DFT results

Hf3Ru2Au (P4/mmm, #123) was studied in SG4, where its volume per atom equals 17.3 A^3/atom.